{"formula": "Ba2 Cu1 Pt1", "sg": "#160", "case": "Zr_Ba (site 1 of 2), sublattice concentration 1/14", "xc": "DFT-r2SCAN", "average DOS within approximately ±0.4 eV of the Fermi level [states/eV per atom]": 0.731}
{"formula": "(010) Ag1 Cd1 In1 Se3 surface", "sg": "#8", "case": "6.4 Å slab", "xc": "vdW-DF3-opt2", "E_vac − E_VBM [eV]": 5.63}
{"formula": "(11-20) Cl1 Co1 H1 O1 surface", "sg": "#186", "case": "6.6 Å slab", "xc": "HISS", "computed band gap [eV]": 5.54}
{"formula": "Nb3 Se4", "sg": "#176", "xc": "WC", "average DOS within approximately ±0.4 eV of the Fermi level [states/eV per atom]": 0.472}
{"formula": "Ba1 Ga3", "sg": "#194", "xc": "vdW-DF3-opt2", "computed band gap [eV]": 0.00}
{"formula": "(010) Ba2 P1 Sb1 Sn1 surface", "sg": "#11", "case": "9.2 Å slab", "xc": "DFT (LDA)", "computed band gap [eV]": 0.86}
{"formula": "corundum-type vanadium(III) oxide", "sg": "#167", "case": "Li_V, sublattice concentration 1/16", "xc": "DFT-PBEsol", "average DOS within approximately ±0.4 eV of the Fermi level [states/eV per atom]": 0.543, "spin polarization near the Fermi level [%]": 31.01, "total spin magnetic moment of the cell [μ_B]": 15.19, "max. atomic spin moment ms [μ_B]": 1.106}
{"formula": "Mg1 Pb6 S7", "sg": "#12", "xc": "DFT-PBEsol", "remark": "without LO-TO splitting", "highest-frequency Γ mode without LO–TO splitting [cm⁻¹]": 246}